Calculated properties

Calculations on (Y, F) co-substituted perovskite SrZrO3 (1 Y on Zr sites and 1 F on O sites per 8 formula units) (lowest arrangement found, stress-free, space group P1, pseudocubic axes a ≤ b ≤ c) with GGA-PBEsol (remark: the same calculation in PBEsol on the r2SCAN+rVV10 structure missed its lab check) yield an optical permittivity along a of 4.42, an optical permittivity along b of 4.53 and an optical permittivity along c of 4.53. With DFT-LDA, we obtain for (Al, F) co-substituted perovskite SrZrO3 (1 Al on Zr sites and 1 F on O sites per 8 formula units) (lowest arrangement found, stress-free, space group P1, pseudocubic axes a ≤ b ≤ c) (remark: the same calculation in PBEsol on the r2SCAN+rVV10 structure missed its lab check) an optical permittivity along a of 4.50, an optical permittivity along b of 4.51 and an optical permittivity along c of 4.45.